| Crystal | Case | Method | Remark | Result |
|---|---|---|---|---|
| Rh(C2H4)(acac) adsorbed on Rh(211) | acac: acetylacetonate | r²SCAN+rVV10//rev-vdW-DF2 | the same calculation in rev-vdW-DF2 missed its lab check; the slab's lower magnetic state isn't used | ΔE_form (ref. Rh(s), CH4(g), H2O(g), H2(g)) 5.46 eV |
| interface-adjacent O vacancy in the SiO2/4H-SiC(11-20) heterostructure | 2.0 Å into the amorphous SiO2 from interface 1, at a site bonded to 2 Si, Fermi level at the VBM of 4H-SiC, against O2 molecules | hybrid DFT (HSE06) | one site in one model; not checked against measurements | formation energy (q = +2) 5.40 eV; formation energy (q = +1) 5.47 eV; formation energy (q = 0) 5.43 eV |